Computed values

With DFT (r2SCAN), we obtain for the (100) face of Al2CO (Pna21) a γ_surf of 1.90 J/m².
Calculations on HfLa3O12SrY3 (P1) with DFT (r2SCAN) yield a ρ of 6.36 g/cc, an energy relative to competing phases of 22 meV/atom and an E_coh of 7.04 eV/atom.
Calculations on VMo2Si2 (P4/mbm) with DFT (r2SCAN) yield a magnetic moment of 0.00 μ_B/atom.
With hybrid DFT (HSE06), we obtain for Cu2Eu3Se4 (P-1) an E_f of -1.49 eV/atom.
With r2SCAN+U, we obtain for Co2F7Ga (P21212) a magnetic moment of 0.00 μ_B/atom.
With the learned potential PET-MAD, at its own relaxed structure and not DFT's, we obtain for NTa3 (I4/mmm) a MLIP-relaxed volume of 14.66 Å^3/atom, a MLFF-predicted E_form after MLFF relaxation of -0.656 eV/atom and an energy relative to competing phases from a machine-learning potential at its own optimized geometries of 117 meV/atom.
With DFT (r2SCAN), we obtain for O7Ti2Y2 (P21) a magnetic moment of 0.00 μ_B/atom.
With DFT-PBEsol, we obtain for Ca6GaGeN2 (Fm-3m) a bulk modulus of 57 GPa.